Computed values

[optB88-vdW//rev-vdW-DF2] adsorbed CF3 on Ir(100) (remark: the same calculation in rev-vdW-DF2 missed its lab check): ΔEf (vs. HF(g), CH4(g), H2(g)) = 1.82 eV
[HISS] interstitial H near the interface of nitrided SiO2 on 4H-SiC(11-20), 1.4 Å into the amorphous SiO2 from interface 1, bonded to 1 N at charge +1, bonded to 1 Si at charge -1, Fermi level at the VBM of 4H-SiC, against H2 molecules (remark: one site in one model; its depth differs with its charge; not checked against measurements): formation energy of the defect with charge q = +1 = -1.78 eV
[r2SCAN+rVV10//rev-vdW-DF2] CH2CH2I on Rh(111) with 9.9 preadsorbed CO per nm², in-plane cell area 1.01 nm² (remark: the same calculation in rev-vdW-DF2 missed its lab check on clean surfaces; the slab's lower magnetic state isn't used): ΔEf (vs. CH4(g), HI(g), H2(g)) = 1.37 eV
[RPBE//rev-vdW-DF2] Me-amd adsorbed on Ru(10-15) precovered with 11.8 O per nm², 1.35 nm² cell, Me-amd: N,N'-dimethylacetamidinate (remark: the same calculation in rev-vdW-DF2 missed its lab check on clean surfaces; the search may have missed a lower arrangement of the layer): ΔEf (vs. CH4(g), NH3(g), H2(g)) = 5.41 eV, adsorption energy difference from the bare surface (positive if weaker) = 1.38 eV
[HISS] a Si vacancy near the interface of HfO2/SiO2 on Si(110), 2.8 Å into the Si from interface 1, the upper (110) face of Si against SiO2, at a site bonded to 4 Si, Fermi level at the VBM of Si, against Si (remark: one site in one model; not checked against measurements): formation energy of the defect with charge q = 0 = 2.73 eV, formation energy of the defect with charge q = -1 = 4.47 eV, formation energy of the defect with charge q = -2 = 6.05 eV